Compound, Symmetry, Theory, Theoretical density [g/cm³], Energy relative to competing phases [meV atom⁻¹], Cohesive energy of the solid [eV atom⁻¹]
Ga₂AlAsTe₃, P222₁, r²SCAN, 5.11, 29, 3.15